Calculated properties

We ran optB88-vdW//rev-vdW-DF2 on cleavage of fluorine from surface-bound PF3, with PF2 and F both staying adsorbed, on Mo5Si3(110) terminated by silicon (remark: the same calculation in rev-vdW-DF2 missed its lab check) and found that its transition-state energy relative to the adsorbed reactant is 0.88 eV and its Ea,app (from the gas-phase reactant) is -0.36 eV.

When an O atom (bonded to 1 In, 1 Ga and 2 Zn; 3.83 Å from the defect) at interstitial H (charge -1; as a hydroxyl; nearest metals Ga at 2.6 Å, Ga at 2.7 Å, In at 2.9 Å, Ga at 3.0 Å and Ga at 3.4 Å) in amorphous InGaZnO4 is calculated with HSE06 on r²SCAN geometries (remark: such values missed their lab check; a learned potential made the glass; metals trap two of the electrons, and in HSE06 such forms are almost never as stable as charge +1; includes a lasting rearrangement of the glass), the C_Q (e²qQ/h) of ¹⁷O is 3.93 MHz.

We ran optB86b-vdW on r²SCAN geometries on an Ir(Ru) center in ruthenium monosilicide in Pm-3m (Δμi ≤ 0 and vacancy E_f ≥ 0 as the only bounds on the rich limits, no limits from other compounds) (remark: not checked against measurements) and found that its solution energy of Ir under Ru-rich conditions, relative to bulk Ir is -0.09 eV and its solution energy of Ir under Si-rich conditions, relative to bulk Ir is -0.69 eV.

We ran r²SCAN+rVV10 on the reaction O-Si(SiCl3)(OH)2* + H2O → O-Si(OH)3* + SiHCl3 (co-reactant's ligand exchange; following O-H* + Si2Cl6 → O-Si(SiCl3)Cl2* + HCl and then O-Si(SiCl3)Cl2* + H2O → O-Si(SiCl3)Cl(OH)* + HCl and then O-Si(SiCl3)Cl(OH)* + H2O → O-Si(SiCl3)(OH)2* + HCl; the grafted Si is bonded to one O of the surface; SiCl3 = trichlorosilyl) on hydroxylated α-cristobalite SiO2(101) (single silanols, 4.9 OH/nm²) (periodic cell with a 1.63 nm² cross section) and found that its Hirshfeld charge at the TS geometry of the H atom taking part in the reaction is 0.17 e, its highest occupied orbital energy E_HOMO of the reacted slab (vacuum level at zero, any gaseous product desorbed) is -7.81 eV, its slab LUMO energy relative to vacuum after the reaction step (any gaseous product removed) is -1.54 eV and its change in slab dipole per cell along the outward normal from before to after the step, once any volatile product has left is 0.22 e Å.

We ran PBE0-D3(BJ)/SMD//B3LYP-D4 with no outer waters on the aqueous-phase displacement of H2O from the [Ru(H2O)6]²⁺ ion by I⁻ to form [RuI(H2O)5]⁺ (remark: the same calculation in ωB97M-V/SMD missed its lab check; the method's mean absolute error on like measurements is 10.0 log units) and found that its decadic logarithm of the complexation constant at 25 °C is 8.1.

We ran optB88-vdW//rev-vdW-DF2 on dissociation of adsorbed SiH2I2 into SiH2I* and I* on Si-terminated Mo3Si(110) bearing 3.7 N(CH3)2 per nm² (simulation cell of 1.35 nm² in the surface plane) (remark: not checked against measurements; the layer rearranges into a higher form than its reference, and a lower one may exist; the search may have missed a lower arrangement of the layer) and found that its reaction energy with each species adsorbed separately is -0.70 eV.

We ran optB88-vdW//rev-vdW-DF2 on the reaction 9 Cu(acac)2(g) + 18 [Al(CH3)2Cl]2(g) → Cu9Al4(s) + 18 Al(acac)Cl2(g) + 14 Al(CH3)3(g) + 30 CH3(g) (acac: acetylacetonate) (remark: this method missed its lab check, putting depositions too far uphill) and found that its ΔE_elec of reaction is 30.19 eV, its free energy of reaction, ΔGr, at 200 °C and a partial pressure of 1 bar for each gas is 2.08 eV, its free energy of reaction, ΔGr, at 300 °C and a partial pressure of 1 bar for each gas is -3.02 eV and its free energy of reaction, ΔGr, at 400 °C and a partial pressure of 1 bar for each gas is -8.03 eV.

When Au(Si)–Bi(Si) in diamond cubic silicon (minimum-energy configuration at every charge state) is calculated with r2SCAN (remark: the spin is unsure), the lowest eigenvalue of the elastic dipole tensor in charge state +1, with the Fermi level at the VBM (positive for lattice expansion) is 4.6 eV, the middle eigenvalue of the elastic dipole tensor, charge state +1, EF at the valence band maximum (positive for lattice expansion) is 12.5 eV and the highest elastic dipole principal value for the defect with charge +1, Fermi level at the top of the valence band (expansion positive) is 17.6 eV.

When Cl(O)–F(i) in m-zirconium dioxide (charge -1, spin 1/2, on the O site with 3 Zr at a mean 2.09 Å, about C1 symmetry, nucleus: Zr with 7 O at 2.06 to 2.28 Å, 3.16 Å from the atom with the most spin) is calculated with HSE06 (remark: not checked against measurements), the CQ(⁹¹Zr) is -9.93 MHz and the asymmetry parameter η is 0.16.

When an O atom (bonded to 3 In and 1 Zn; 1.61 Å from the defect) at interstitial H (charge -1; as a hydroxyl; nearest metals In at 2.3 Å, In at 2.5 Å, Zn at 2.5 Å, Zn at 2.6 Å and Zn at 2.7 Å) in amorphous multicomponent oxide with In, Ga and Zn cations in a mole ratio of 2:1:3 is calculated with r2SCAN (remark: such values missed their lab check; a learned potential made the glass; metals trap two of the electrons, and in HSE06 such forms are almost never as stable as charge +1; the sign means little, as η is near 1), the C_Q (e²qQ/h) of ¹⁷O is -2.63 MHz and the electric field gradient asymmetry parameter is 0.97.

When bare W(100) following fluorine adsorption, 1.3 × 10¹⁴ cm⁻² F added (lateral cell area of 0.80 nm²) is calculated with r²SCAN+rVV10 (remark: r2SCAN+rVV10's magnetism here may be an artefact), the N_broken (back bonds, per cell) is 0.

We ran PBE0-D3(BJ)//ωB97X-D3(BJ) on the gas-phase reaction TaBr5 + CH3SH → Ta(CH3S)Br4 + HBr (remark: the same calculation in ωB97M-V missed its lab check on transition metals' reaction enthalpies) and found that its ΔH of reaction at 298 K is 14.2 kJ/mol.

We ran r²SCAN+rVV10 on SiHMe3 adsorbed on hydroxylated monoclinic HfO2(001), with 7.6 bridging OH per nm² (adsorbed without dissociation, 0.95/nm²) and found that its net atoms-in-molecules (Bader) charge on the adsorbate is 0.04 e and its ΔE_vac on adsorption is -0.44 eV.

We ran G0W0@ωB97X-D3(BJ)//ωB97X-D3(BJ) on gaseous SbH2(tBu) (name: (tert-butyl)dihydridoantimony) (remark: not checked against measurements) and found that its BE of occupied level 8 (levels counted from the highest, degeneracies grouped) is 17.4 eV, its BE of occupied level 9 (levels counted from the highest, degeneracies grouped) is 18.8 eV, its BE of occupied level 10 (levels counted from the highest, degeneracies grouped) is 22.4 eV and its BE of occupied level 11 (levels counted from the highest, degeneracies grouped) is 25.4 eV.

We ran RPBE//rev-vdW-DF2 on the reaction AlH(EtCp)* → Al(EtCp)* + H* on Al-terminated NiAl(100) (remark: this method puts whole depositions too far uphill; an adsorbate's ring lies on the surface, and has nearly left its metal) and found that its reaction energy with each species adsorbed separately is 0.00 eV.

When the ligand transfer F* + SiCl4 → Cl* + SiFCl3, which hands Cl to a top Mg atom (originally bonded to 5 F) on MgF2(110) (lateral cell area of 1.58 nm²) is calculated with HSE06-D3(BJ)//r²SCAN+rVV10 (remark: r2SCAN+rVV10 missed its lab check on barriers), the activation energy Ea, referenced to the adsorbed state is 0.71 eV, the transition-state energy relative to the separated reactants is -0.10 eV and the reverse activation energy from the adsorbed products is 0.37 eV.

We ran r²SCAN-D4/SMD//B3LYP-D4 on the breaking of the Sn-O bond by H3PO4(aq) in tin silicate modeled as the cluster Sn(OH)3-OSi(OH)3 (with 3 extra explicit water molecules and 1 M etchant, route where the new group first attaches to the metal) (remark: this method missed its lab check; includes the metal's uptake of water; the metal may hold too few waters; forms with a further bridge, which can be much lower, were left out) and found that its Gibbs free energy of the reactant complex relative to the separated reactants at 25 °C is -54.6 kJ/mol, its free energy of TS1 (Sn–O formation with H transfer) relative to the isolated reactants at 25 °C is -23.6 kJ/mol and its free energy of the product complex with respect to the isolated reactants at 25 °C is -74.4 kJ/mol.

When Sb migration by the vacancy mechanism in ZrC in Fm-3m (on Zr's site, paired with a vacancy of Zr) is calculated with optB86b-vdW on r²SCAN geometries (remark: the same calculation in r2SCAN missed its lab check; a lower path may be missing), the activation energy for diffusion with a frozen-in vacancy concentration is 2.63 eV.

We ran r2SCAN on an O atom (bonded to 3 In and 1 Zn; 2.82 Å from the defect) at an O vacancy holding two H (charge 0; as two H on metals; the missing O was bonded to 3 In; nearest metals In at 1.9 Å, In at 2.3 Å, In at 2.4 Å, Zn at 3.2 Å and Zn at 3.3 Å) in amorphous In-Zn oxide (In:Zn = 1:1) (remark: such values missed their lab check; a learned potential made the glass; includes a lasting rearrangement of the glass) and found that its C_Q (e²qQ/h) of ¹⁷O is 2.97 MHz and its electric field gradient asymmetry parameter is 0.27.

When Ta dissolved in hafnium diboride in P6/mmm (Δμi ≤ 0 and vacancy E_f ≥ 0 as the only bounds on the rich limits, no limits from other compounds) is calculated with PBEsol on r²SCAN geometries (remark: not checked against measurements; may not be converged with the cell's size; this route is in doubt), the Q_int (equilibrium, Hf-rich, from the most stable site) is 15.33 eV and the Q_int (equilibrium, B-rich, from the most stable site) is 18.56 eV.

We ran LDA on wurtzite ZnO with Al on 8.33% of the cation sites and compensating vacancies on 4.17% of the cation sites (stress-free, one quasi-random Zn42Al4O48 cell, lowest unconstrained path found for polarization reversal in 48 formula units) (remark: not checked against measurements) and found that its ferroelectric switching barrier is 49.1 meV per formula unit.

We ran RPBE on rescaled r²SCAN geometries on a free-standing (11-20) slab, 1.13 nm thick, of molybdenum phosphide in P-6m2 (7-atomic-layer slab, ordered F adsorption on the top side at a coverage of 5.6 × 10¹⁴ atoms/cm², conduction along [1-100] at 300 K) (remark: not checked against measurements; functionals differ widely on its moments) and found that its ballistic-limit G/W (chemical potential shift Δμ = -0.2 eV) is 4.04 G₀/nm, its ballistic-limit G/W (chemical potential shift Δμ = -0.1 eV) is 2.90 G₀/nm, its ballistic-limit G/W (chemical potential shift Δμ = +0.1 eV) is 3.37 G₀/nm and its ballistic-limit G/W (chemical potential shift Δμ = +0.2 eV) is 3.17 G₀/nm.

When a Zn atom (bonded to 4 O; 3.54 Å from the defect) at an O vacancy holding one H (charge +1; as H on metal; the missing O was bonded to 2 In and 2 Zn; nearest metals Zn at 1.9 Å, Zn at 2.0 Å, In at 2.2 Å, In at 2.4 Å and Ga at 3.3 Å) in amorphous multicomponent oxide with In, Ga and Zn cations in a mole ratio of 5:1:3 is calculated with r2SCAN (remark: not checked against measurements; a learned potential made the glass; without the cell's charged background, about 0.2 eV higher per unit of positive charge; with the core hole its sign may differ), the ΔEB(Zn 1s, initial state) with respect to the pristine-film Zn average is -0.34 eV and the initial-state zinc 1s core-electron binding energy minus that of the same atom without the defect is -0.06 eV.

We ran ωB97X-D3(BJ) on the gas-phase ligand exchange ZrF4 + SiH2Cl2 → ZrHF3 + SiHCl2F and found that its ΔSr(T = 298 K, P = 1 bar) is 14.7 J/(mol K) and its zero-point vibrational energy contribution to the heat of reaction is -3.2 kJ/mol.